First-principles data

Within r²SCAN, a neutral O-site vacancy in Ba2PbZrO6 (barium lead zirconium oxide) [#148] (O-rich) is found to have a defect formation enthalpy ΔHf of 3.07 eV.
Within HSE06, Cd(OH)Cl [#186] is found to have a calculated band-gap energy of 4.06 eV.
The (01-15) facet of Zr2Fe3Pd intermetallic [#166] was studied in r²SCAN, where its electron work function equals 3.94 eV.
The (10-14) facet of CaMgTe2 (calcium magnesium telluride) [#166] was studied in r²SCAN+rVV10, where its γ_surf equals 0.42 J m⁻².
Within r²SCAN, Ti4MoN5 (titanium molybdenum nitride) [#139] is found to have a net magnetic moment μ of 0.00 Bohr magnetons per atom.
Within r²SCAN, Mn5Ge (manganese germanide) [#65] (remark: the magnetic order is undecided) is found to have a maximum local magnetic moment of 3.72 μ_B, a volume magnetization μ0M of 0.33 T and an abs((N_↑ − N_↓)/(N_↑ + N_↓)) at EF of 2 %.
the TiTaFeCoAs2(110) surface [#11] was studied in r²SCAN, where its γ_surf equals 1.68 J m⁻².
Ti3Pt2B4 (titanium platinum boride) [#164] was studied in r²SCAN, where its V/N equals 11.0 Å³ per atom.
The (101) surface of HfGe [Cmcm] was studied in r²SCAN+rVV10, where its γ_surf equals 1.36 J m⁻².
Within r²SCAN, the (110) surface of LiMgVO4 [I-4] (remark: may be polar) is found to have a γ_surf of 1.81 J m⁻².
HgF2·H2O [Pnma] was studied in r²SCAN+rVV10, where its V/N equals 10.3 Å³ per atom.
Within HSE06, SrSmInSeS3 [#62] (remark: 4f levels left out) is found to have a calculated Eg (direct) of 2.47 eV and a calculated band gap including spin-orbit coupling of 2.32 eV.
CuVF6 (copper vanadium fluoride) [#2] was studied in r²SCAN, where its net magnetic moment μ equals 0.00 Bohr magnetons per atom.
NaGdGe28Te6Se24 [#1] was studied in r²SCAN, where its crystallographic density Dx equals 5.39 g/cm^3, its energy relative to competing phases equals 80 meV/atom and its cohesive energy equals 3.37 eV/atom.
Within RPBE, the (0001) facet of Hg3Nb13N12 (mercury niobium nitride) [#187] (slab: large) is found to have an energy of oxygen adsorption with the revised Perdew–Burke–Ernzerhof (RPBE) functional of 2.34 eV.
Within r²SCAN, the (10-1) surface of Ti6CN3 [P21/m] is found to have an electron work function of 3.35 eV.